Calculated properties

[r2SCAN+rVV10] NH-terminated TiN(111) (1 ML of NH on the sites of the next N layer), surface N atom (bonded to 3 Ti, and to Hf of the adsorbate; level with the adsorbate-free surface's top heavy atom) beside the adsorbed product of the step N-H* + Hf(NMe2)4 → N-Hf(NMe2)3* + HNMe2, coverage 1.08 × 10¹⁴ cm⁻² (remark: an idealized termination; the product may have lower forms): minimum bond distance r_min(N–Ti) = 1.95 Å, longest N-Ti bond distance = 2.02 Å, r(N_surf–Hf_ads) = 2.20 Å